Calculated properties

We ran r²SCAN+rVV10 on H2O adsorbed on Si(100)-(2×1), with one NH2 and one H on each dimer, and every NH2 on the same side of the row (coverage 0.85 per nm², intact) and found that its closest H···N hydrogen-bonding contact, adsorbate O-H as donor is 1.90 Å and its maximum change in O–H bond length upon adsorption is 0.022 Å.